First-principles data

When an isolated slab with 4 metal-atom layers built from bulk ferroelectric Pca21 Hf0.5Zr0.5O2 in the (111) orientation (c-axis polarization, alternating hafnium and zirconium planes, uptake of 4 H2O per face, negative face gaining 1 H⁺ from the positive face, both per 45 Å² cell) is calculated with r2SCAN+rVV10 (remark: not checked against measurements), the mean QTAIM charge of the cations in cation plane 1 from the surface at the positive end of the polarization is 2.68 e, the mean QTAIM charge of the cations in cation plane 2 from the surface at the positive end of the polarization is 2.68 e, the mean QTAIM charge of the cations in cation plane 3 from the surface at the positive end of the polarization is 2.67 e and the mean QTAIM charge of the cations in cation plane 4 from the surface at the positive end of the polarization is 2.67 e.
We ran r2SCAN+rVV10 on an isolated slab with 8 metal-atom layers built from bulk ferroelectric Pca21 ZrO2 in the (011) orientation (P along [001], double-sided H2O adsorption (2 per face) with 1 H⁺ removed at P+ and re-adsorbed at P−, all per 38 Å² cell) (remark: not checked against measurements) and found that its mean QTAIM charge of the cations in cation plane 1 from the surface at the positive end of the polarization is 2.65 e, its mean QTAIM charge of the cations in cation plane 2 from the surface at the positive end of the polarization is 2.68 e, its mean QTAIM charge of the cations in cation plane 3 from the surface at the positive end of the polarization is 2.68 e, its mean QTAIM charge of the cations in cation plane 4 from the surface at the positive end of the polarization is 2.68 e, its mean QTAIM charge of the cations in cation plane 5 from the surface at the positive end of the polarization is 2.68 e and its mean QTAIM charge of the cations in cation plane 6 from the surface at the positive end of the polarization is 2.68 e.